At the PBEsol level, Rh2CoPt3 (Cmmm) shows a theoretical band-gap energy of 0.00 eV.